DFT results

Crystal  System  Method  Remark  Lower limit of log10 of the uptake rate on bare Si over that on SiOCH (400 °C)  Lower limit of log10 of the uptake rate on bare Si over that on SiOCH (500 °C)  Lower limit of log10 of the uptake rate on bare Si over that on SiOCH (600 °C)  Upper limit of log10 of the uptake rate on bare Si over that on SiOCH (400 °C)  Upper limit of log10 of the uptake rate on bare Si over that on SiOCH (500 °C)  Upper limit of log10 of the uptake rate on bare Si over that on SiOCH (600 °C)
bare Si(100), with buckled dimers (p(2×2)) versus methylated amorphous SiO2 (a model of SiOCH), with 2.8 Si-CH3 and 1.4 OH per nm²  initial uptake of B2H6 with no inhibitor, precursor gas at 10 Pa  transition-state theory on rev-vdW-DF2//r2SCAN+rVV10 (no better than guessing on published processes)  this method missed its lab check on sticking probabilities; first steps on ideal surfaces, not a film's selectivity; one patch of a glass that a learned potential made; the limits are for a further step that takes 1 s or no time; the slab may have a lower form; this approach missed its lab check on selectivity; uptake on bare Si may be too low  4.3  2.1  0.3  7.6  6.5  5.7